formula  symmetry  theory  formation enthalpy [eV atom⁻¹]
monoclinic MgZrSe3  P21/m  r²SCAN+rVV10  -1.5